Formula & Space group & Case & Method & Remark & Result \\
\hline
SnBiSbTe4 & - & sheet, two layers, turned 180°, Te over Sb & PW91 & doubtful & valence band maximum below the vacuum level 4.90 eV \\
lead(II) chloride & - & two-dimensional structure, bilayer, 0° twist, Cl over deeper-lying Cl & HSE06@PBE & - & EA 4.08 eV \\
Al$_{3}$PSb$_{2}$ & Imm2, orthorhombic & - & GGA-PBEsol & - & mean atomic volume 25.9 Å³ per atom \\
gallium(II) sulfide & - & two-dimensional structure, 2L, θ = 180°, S atop S & HSEsol & - & calculated band gap E$_{g}$ 2.93 eV \\